Simulation summary

Calculations on an O atom (neighbours Ga at 1.85 Å (which has 4 O), Zn at 1.94 Å (4 O), In at 2.17 Å (5 O), In at 2.31 Å (5 O)) in amorphous InGaZnO4 of low density (4.75 g/cm³) (defect-free, quenched sample 4, 1 eV broadening, energy scale calibrated to ZnO's measured peak) with r2SCAN with half a core hole (remark: not checked against measurements; a learned potential made the glass) yield a peak cross-section of the O K-edge absorption (1st of 2 peaks) of 0.94 Mb and a peak cross-section of the O K-edge absorption (2nd of 2 peaks) of 1.48 Mb. Calculations on an O atom (neighbours Ga at 1.81 Å (which has 5 O), Ga at 1.90 Å (6 O), Ga at 2.23 Å (5 O)) in amorphous Ga2O3 (pristine, quenched model 3, 1 eV broadening, energies calibrated against the measured ZnO peak) with r2SCAN with half a core hole (remark: not checked against measurements; a learned potential made the glass) yield a peak cross-section of the O K-edge absorption (1st of 4 peaks) of 0.90 Mb, a peak cross-section of the O K-edge absorption (2nd of 4 peaks) of 0.81 Mb, a peak cross-section of the O K-edge absorption (3rd of 4 peaks) of 1.12 Mb and a peak cross-section of the O K-edge absorption (4th of 4 peaks) of 0.94 Mb. Calculations on an O atom (neighbours Ga at 1.84 Å (which has 4 O), Ga at 1.87 Å (5 O), Zn at 2.02 Å (4 O)) in amorphous multicomponent oxide with In, Ga and Zn cations in a mole ratio of 1:1:2 (pristine, quenched model 4, 1 eV broadening, energies calibrated against the measured ZnO peak) with r2SCAN with a full core hole (remark: not checked against measurements; a learned potential made the glass) yield a peak cross-section of the O K-edge absorption (1st of 3 peaks) of 1.32 Mb, a peak cross-section of the O K-edge absorption (2nd of 3 peaks) of 0.73 Mb and a peak cross-section of the O K-edge absorption (3rd of 3 peaks) of 0.54 Mb. Calculations on an O atom (neighbours Ga at 1.80 Å (which has 4 O), In at 2.05 Å (6 O), In at 2.26 Å (5 O)) in amorphous multicomponent oxide with In, Ga and Zn cations in a mole ratio of 1:2:1 (pristine, quenched model 4, 1 eV broadening, energies calibrated against the measured ZnO peak) with r2SCAN with half a core hole (remark: not checked against measurements; a learned potential made the glass) yield a peak cross-section of the O K-edge absorption (1st of 2 peaks) of 0.89 Mb and a peak cross-section of the O K-edge absorption (2nd of 2 peaks) of 1.18 Mb. With r2SCAN with a full core hole, we obtain for an O atom (neighbours In at 2.17 Å (which has 5 O), In at 2.22 Å (5 O), In at 2.28 Å (4 O), In at 2.32 Å (6 O); 3.64 Å from the defect) at an O vacancy (charge 0; the missing O was bonded to 3 In; nearest metals In at 1.5 Å, In at 1.8 Å, In at 3.0 Å, In at 3.6 Å and In at 3.7 Å) in amorphous In2O3 (1 eV broadening, energies calibrated against the measured ZnO peak) (remark: not checked against measurements; a learned potential made the glass) a peak cross-section of the O K-edge absorption (1st of 2 peaks) of 1.17 Mb and a peak cross-section of the O K-edge absorption (2nd of 2 peaks) of 0.81 Mb. Calculations on an O atom (neighbours Ga at 1.86 Å (which has 5 O), In at 2.10 Å (5 O), In at 2.17 Å (6 O), Ga at 2.31 Å (5 O)) in a-InGaO (In:Ga = 1:1) (pristine, quenched model 2, 1 eV broadening, energies calibrated against the measured ZnO peak) with LAK with a full core hole on r2SCAN geometries (remark: not checked against measurements; a learned potential made the glass) yield a peak cross-section of the O K-edge absorption (1st of 3 peaks) of 0.79 Mb, a peak cross-section of the O K-edge absorption (2nd of 3 peaks) of 0.79 Mb and a peak cross-section of the O K-edge absorption (3rd of 3 peaks) of 1.01 Mb. Calculations on an O atom (neighbours Ga at 1.91 Å (which has 5 O), Ga at 1.93 Å (5 O), In at 2.13 Å (5 O); 3.03 Å from the defect) at an O vacancy (charge 0; the missing O was bonded to 1 In and 2 Ga; nearest metals Ga at 2.0 Å, In at 2.0 Å, Ga at 2.7 Å, Ga at 3.2 Å and In at 3.5 Å) in a-InGaO (In:Ga = 3:1) (1 eV broadening, energies calibrated against the measured ZnO peak) with r2SCAN with half a core hole (remark: not checked against measurements; a learned potential made the glass) yield a peak cross-section of the O K-edge absorption (1st of 3 peaks) of 1.19 Mb, a peak cross-section of the O K-edge absorption (2nd of 3 peaks) of 0.86 Mb and a peak cross-section of the O K-edge absorption (3rd of 3 peaks) of 0.55 Mb. With LAK with a full core hole on r2SCAN geometries, we obtain for an O atom (neighbours Ga at 1.84 Å (which has 4 O), Zn at 1.94 Å (5 O), In at 2.33 Å (5 O), In at 2.36 Å (6 O)) in amorphous multicomponent oxide with In, Ga and Zn cations in a mole ratio of 3:1:2 (pristine, quenched model 2, 1 eV broadening, energies calibrated against the measured ZnO peak) (remark: not checked against measurements; a learned potential made the glass) a peak cross-section of the O K-edge absorption (1st of 4 peaks) of 0.87 Mb, a peak cross-section of the O K-edge absorption (2nd of 4 peaks) of 0.95 Mb, a peak cross-section of the O K-edge absorption (3rd of 4 peaks) of 0.88 Mb and a peak cross-section of the O K-edge absorption (4th of 4 peaks) of 0.37 Mb. Calculations on an O atom (neighbours Ga at 1.96 Å (which has 5 O), Zn at 1.97 Å (4 O), Zn at 1.98 Å (5 O), Zn at 2.06 Å (4 O); 3.55 Å from the defect) at an O vacancy (charge 0; the missing O was bonded to 1 In, 1 Ga and 2 Zn; nearest metals Ga at 1.4 Å, Zn at 1.4 Å, In at 2.5 Å, Zn at 2.7 Å and Zn at 3.4 Å) in amorphous multicomponent oxide with In, Ga and Zn cations in a mole ratio of 1:3:2 (1 eV broadening, energies calibrated against the measured ZnO peak) with r2SCAN with a full core hole (remark: not checked against measurements; a learned potential made the glass) yield a peak cross-section of the O K-edge absorption (1st of 2 peaks) of 1.02 Mb and a peak cross-section of the O K-edge absorption (2nd of 2 peaks) of 0.81 Mb. Calculations on an O atom (of a hydroxyl; neighbours Zn at 1.98 Å (which has 4 O), Zn at 2.09 Å (4 O), Zn at 2.13 Å (5 O); H at 1.026 Å; 1.03 Å from the defect) at interstitial H (charge +1; as a hydroxyl; nearest metals Zn at 2.3 Å, Zn at 2.3 Å, Zn at 2.5 Å, Zn at 2.5 Å and In at 2.6 Å) in a-InZnO (In:Zn = 1:3) (1 eV broadening, energies calibrated against the measured ZnO peak) with LAK with a full core hole on r2SCAN geometries (remark: not checked against measurements; a learned potential made the glass) yield a peak cross-section of the O K-edge absorption (the only peak) of 1.58 Mb. With r2SCAN with half a core hole, we obtain for an O atom (neighbours Zn at 2.06 Å (which has 5 O), In at 2.09 Å (5 O), In at 2.12 Å (6 O), In at 2.46 Å (5 O)) in amorphous multicomponent oxide with In, Ga and Zn cations in a mole ratio of 5:1:3 (pristine, quenched model 3, 1 eV broadening, energies calibrated against the measured ZnO peak) (remark: not checked against measurements; a learned potential made the glass) a peak cross-section of the O K-edge absorption (1st of 2 peaks) of 1.02 Mb and a peak cross-section of the O K-edge absorption (2nd of 2 peaks) of 0.91 Mb. With r2SCAN with half a core hole, we obtain for an O atom (neighbours Ga at 1.85 Å (which has 4 O), In at 2.16 Å (6 O), In at 2.16 Å (5 O); 2.09 Å from the defect) at an O vacancy (charge +2; the missing O was bonded to 2 In and 1 Ga; nearest metals In at 2.1 Å, In at 2.2 Å, Ga at 2.2 Å, In at 3.2 Å and In at 3.9 Å) in amorphous In-Ga-Zn oxide (In:Ga:Zn = 4:1:1) (1 eV broadening, energy scale calibrated to ZnO's measured peak) (remark: not checked against measurements; a learned potential made the glass) a peak cross-section of the O K-edge absorption (1st of 4 peaks) of 1.45 Mb, a peak cross-section of the O K-edge absorption (2nd of 4 peaks) of 0.76 Mb, a peak cross-section of the O K-edge absorption (3rd of 4 peaks) of 0.76 Mb and a peak cross-section of the O K-edge absorption (4th of 4 peaks) of 0.83 Mb. Calculations on the mean spectrum of 8 random O atoms in amorphous In-Ga-Zn oxide (In:Ga:Zn = 1:1:4) (defect-free, quenched sample 4, 1 eV broadening, energy scale calibrated to ZnO's measured peak) with LAK with a full core hole on r2SCAN geometries (remark: not checked against measurements; a learned potential made the glass) yield a peak cross-section of the O K-edge absorption (1st of 2 peaks) of 0.90 Mb and a peak cross-section of the O K-edge absorption (2nd of 2 peaks) of 0.87 Mb. Calculations on an O atom (neighbours Ga at 1.84 Å (which has 4 O), Zn at 2.01 Å (4 O), In at 2.10 Å (5 O); 2.46 Å from the defect) at an O vacancy (charge +2; the missing O was bonded to 2 In and 1 Zn; nearest metals In at 2.2 Å, Zn at 2.4 Å, In at 2.4 Å, In at 3.1 Å and Zn at 3.2 Å) in amorphous multicomponent oxide with In, Ga and Zn cations in a mole ratio of 2:1:1 (1 eV broadening, energies calibrated against the measured ZnO peak) with LAK with a full core hole on r2SCAN geometries (remark: not checked against measurements; a learned potential made the glass) yield a peak cross-section of the O K-edge absorption (1st of 3 peaks) of 1.06 Mb, a peak cross-section of the O K-edge absorption (2nd of 3 peaks) of 0.48 Mb and a peak cross-section of the O K-edge absorption (3rd of 3 peaks) of 0.40 Mb. With r2SCAN with half a core hole, we obtain for an O atom (neighbours Ga at 1.80 Å (which has 4 O), Ga at 1.83 Å (4 O), In at 2.17 Å (6 O)) in amorphous multicomponent oxide with In, Ga and Zn cations in a mole ratio of 4:2:3 (pristine, quenched model 2, 1 eV broadening, energies calibrated against the measured ZnO peak) (remark: not checked against measurements; a learned potential made the glass) a peak cross-section of the O K-edge absorption (1st of 3 peaks) of 1.01 Mb, a peak cross-section of the O K-edge absorption (2nd of 3 peaks) of 1.11 Mb and a peak cross-section of the O K-edge absorption (3rd of 3 peaks) of 0.51 Mb. With r2SCAN with half a core hole, we obtain for an O atom (neighbours In at 2.06 Å (which has 4 O), Zn at 2.10 Å (4 O), In at 2.19 Å (6 O), In at 2.32 Å (5 O)) in amorphous multicomponent oxide with In, Ga and Zn cations in a mole ratio of 5:1:6 (pristine, quenched model 4, 1 eV broadening, energies calibrated against the measured ZnO peak) (remark: not checked against measurements; a learned potential made the glass) a peak cross-section of the O K-edge absorption (1st of 2 peaks) of 0.94 Mb and a peak cross-section of the O K-edge absorption (2nd of 2 peaks) of 0.98 Mb.